1. trigonal HgGeSe (P3m1, trigonal), Ga-on-Hg substitution (GaHg), x_Ga = 11.1%: PBEsol+D3(BJ) electronic density of states near the Fermi level (within about 0.4 eV) 0.262 states/eV per atom
2. rhombohedral Bi2Te3 (R-3m, rhombohedral), two-dimensional structure, 1-layer slab: rev-vdW-DF2 electron affinity (EA) 4.60 eV; vs experiment: Bi2Te3 (R-3m): electron affinity 5.2 eV
3. monoclinic CrSeI (P21/m, monoclinic), two-dimensional structure, thickness of 2 layers: r²SCAN+rVV10 magnetic moment 1.00 μ_B/atom
4. orthorhombic La3Pd3Ge (Imm2, orthorhombic): SevenNet-l3i5 (machine-learned potential) lowest optical phonon frequency at Γ (imaginary shown as negative) 35.78 1/cm
5. Ag4CuZn5 (P4/mmm), (110) surface, 4.2 Å film: r²SCAN+SOC (remark: doubtful) electronic density of states near the Fermi level (within about 0.2 eV) 0.291 states/eV per atom
6. trigonal HfTa3C2As2 (P3m1, trigonal), (11-20) surface, slab thickness = 5.0 Å: HISS calculated band-gap energy 0.00 eV
7. Cu3Sn (P63/mmc), Ta substituting for Cu, 1 in 18: DFT-PBEsol (remark: doubtful) substitution energy 1.27 eV
8. half-Heusler NbIrGe, neutral Ir on the Ge site (IrGe), 48-atom supercell: GAM total magnetic moment per cell 0.971 μB, maximum local spin moment 0.341 μB
9. PtCu6 (R-3m), Au substituting for Pt, 1 in 4: DFT-PBEsol electronic density of states near the Fermi level (within about 0.4 eV) 0.305 states/eV per atom
10. tetragonal Nb4CoAs (P4/mcc, tetragonal), neutral Co-site vacancy (VCo), 24-atom supercell: DFT-HSE06 electronic density of states near the Fermi level (within about 0.4 eV) 0.599 states/eV per atom
11. rhombohedral MgScS2 (R-3m, rhombohedral), (11-20) surface, slab thickness = 9.0 Å: r²SCAN+rVV10 electronic density of states near the Fermi level (within about 0.2 eV) 0.546 states/eV per atom
12. NiCuTe4 (P2/m): DFT-r2SCAN average volume per atom 24.0 A^3/atom